Calculated properties

formula & space group & theory & remark & single-crystal elastic constant C11 [GPa] & single-crystal elastic constant C12 [GPa] & single-crystal elastic constant C13 [GPa] & single-crystal elastic constant C33 [GPa] & single-crystal elastic constant C44 [GPa] \\
\hline
Cd$_2$ZrN$_2$ & P-3m1 & PET-OMAD-S (machine-learned potential) & doubtful: the cell is unstable against strain in DFT & 261.6 & 87.29 & 72.71 & 199.4 & -41.76 \\
Zr$_2$RhNiCu$_2$Al$_2$ & P-4m2 & PBEsol & doubtful: the cell is unstable against strain in DFT & 219.3 & 119.9 & 140.0 & 203.8 & -15.69 \\